Simulation summary

InGaZnO<sub>4</sub> in a low-density amorphous state at 5.53 g/cm³, O atom (bonded to 4 In at 2.10 to 2.33 Å), non-defective cell, melt-quench realization 8; LAK on r2SCAN geometries (remark: such values missed their lab check; a learned potential made the glass); ¹⁷O quadrupole coupling constant (C_Q): 2.09 MHz